PET-OMat-S (machine-learned potential) predicts that a (010)-oriented surface of W2MoGeSi5 (space group No. 8) (9.2-Å-thick slab) has a surface energy of 1.91 J/m2.
PET-OMat-S (machine-learned potential) gives a (100)-oriented surface of Ga2BAs3 (space group No. 44) (5.7-Å-thick slab) a surface energy of 0.60 J/m2.
Measurements on SiO2 (amorphous) find a mean surface energy of 0.27 J/m² (surface enthalpy). MACE-MPA-0+D3(BJ) (machine-learned potential) predicts that a (110)-oriented surface of orthorhombic tridymite (SiO2) (space group No. 20) (4.4-Å-thick slab) has a surface energy of 0.69 J/m2.
PBE predicts that a (110)-oriented surface of GeAlAsSe (space group No. 123) (8.2-Å-thick slab) (remark: doubtful) has a surface energy of 0.28 J/m2.
PET-OMat-S+D3(BJ) (machine-learned potential) gives a (110)-oriented surface of AgO4I (space group No. 121) (14.7-Å-thick slab) a surface energy of 0.28 J/m2.
PET-MAD-S 1.6 (machine-learned potential) predicts that a (100)-oriented surface of CuAl5 (space group No. 65) (5.9-Å-thick slab) has a surface energy of 1.19 J/m2.
When Co (Fm-3m) is measured, the mean surface energy is 1.95 J/m² (solid-vapour, near melting point). SevenNet-l3i5 (machine-learned potential) predicts that a (111)-oriented surface of fcc Co (16.0-Å-thick slab) has a surface energy of 1.82 J/m2.
PBE gives a (001)-oriented surface of B27-TiB (4.6-Å-thick slab) a surface energy of 3.00 J/m2.
LDA gives a (001)-oriented surface of rock-salt GdN (12.2-Å-thick slab) a surface energy of 1.11 J/m2.
PBEsol gives a (11-20)-oriented surface of HfSi (space group No. 194) (9.3-Å-thick slab) (remark: doubtful: it includes the strain energy of another functional's geometry) a surface energy of 1.82 J/m2.
PBE gives the (10-10) surface of LiBaBi (space group P-62m) (21.8 Å film) a surface energy of 0.52 J/m2.
optB88-vdW predicts that a (11-20)-oriented surface of ordered GaP0.2As0.8 (space group No. 160) (7.9-Å-thick slab) (remark: doubtful: it includes the strain energy of another functional's geometry) has a surface energy of 0.72 J/m2.
r²SCAN predicts that a (001)-oriented surface of ReSTe (space group No. 216) (15.2-Å-thick slab) (remark: doubtful: it includes the strain energy of another functional's geometry) has a surface energy of 0.59 J/m2.
PBE gives a (010)-oriented surface of FeNiB2 (space group No. 26) (11.8-Å-thick slab) (remark: doubtful) a surface energy of 2.69 J/m2.
Measurements on ZnTe (F-43m) find a surface energy of 0.56 J/m² ((110) face, fracture energy, fracture experiments). PET-MAD-S 1.6 (machine-learned potential) predicts that a (11-20)-oriented surface of wurtzite ZnTe (space group No. 186) (8.6-Å-thick slab) has a surface energy of 0.31 J/m2.
When Si3N4 (phase not stated) is measured, the mean surface energy is 1.8 J/m² (clean powder). PBEsol+D3(BJ) predicts that a (0001)-oriented surface of β-Si3N4 (5.8-Å-thick slab) (remark: doubtful: it includes the strain energy of another functional's geometry) has a surface energy of 3.13 J/m2.
r²SCAN predicts that a (100)-oriented surface of ε-Cu3Sn (space group No. 59) (4.3-Å-thick slab) (remark: doubtful: it includes the strain energy of another functional's geometry) has a surface energy of 0.98 J/m2.
PET-OMAD-S+D3(BJ) (machine-learned potential) gives the (11-20) surface of K4ZnAs2 (space group R-3m) (14.2 Å film) a surface energy of 0.46 J/m2.
PBEsol+D3(BJ) predicts that the (110) surface of GeSiO4 (space group I41md) (6.5 Å film) (remark: doubtful: it includes the strain energy of another functional's geometry) has a surface energy of 1.60 J/m2.
PBE predicts that a (11-20)-oriented surface of ordered Ga0.5Al0.5Sb (space group No. 160) (6.6-Å-thick slab) has a surface energy of 0.52 J/m2.
LAK predicts that a (100)-oriented surface of anhydrite (CaSO4) (space group No. 63) (3.5-Å-thick slab) (remark: doubtful: it includes the strain energy of another functional's geometry) has a surface energy of 0.50 J/m2.
rigid-ion Morse (force field) gives a (110)-oriented surface of zircon-type ZrSiO4 (9.3-Å-thick slab) a surface energy of 2.27 J/m2.
PBEsol gives the (010) surface of Ga2AlP2As (space group Cm) (3.9 Å film) a surface energy of 0.69 J/m2.
SevenNet-l3i5 (machine-learned potential) predicts that a (100)-oriented surface of ordered Cd0.5Zn0.5O (space group No. 31) (5.1-Å-thick slab) has a surface energy of 0.74 J/m2.
r²SCAN predicts that the (100) surface of PtAl2 (space group I4/mcm) (12.2 Å film) has a surface energy of 1.49 J/m2.
WC predicts that a (11-20)-oriented surface of ordered Si0.5Sn0.5 (space group No. 194) (7.6-Å-thick slab) (remark: doubtful: it includes the strain energy of another functional's geometry) has a surface energy of 0.73 J/m2.
LDA predicts that a (010)-oriented surface of NiAsP (space group No. 29) (16.7-Å-thick slab) (remark: doubtful: it includes the strain energy of another functional's geometry) has a surface energy of 1.10 J/m2.
In the lab, Al (fcc, Fm-3m) shows a mean surface energy of 1.14 J/m². PBE+D3(BJ) predicts that a (110)-oriented surface of Al (7.1-Å-thick slab) has a surface energy of 1.36 J/m2.
LDA gives a (110)-oriented surface of MoSi2-type Hf2Cu (space group No. 139) (11.0-Å-thick slab) a surface energy of 2.21 J/m2.
PBE predicts that a (11-20)-oriented surface of AuPdSn2 (space group No. 164) (4.2-Å-thick slab) has a surface energy of 0.62 J/m2.
PBE predicts that a (010)-oriented surface of InAl2As3 (space group No. 44) (18.7-Å-thick slab) has a surface energy of 0.70 J/m2.
PET-MAD-S 1.6 (machine-learned potential) predicts that a (001)-oriented surface of clinopyroxene MgGeO3 (5.1-Å-thick slab) has a surface energy of 1.29 J/m2.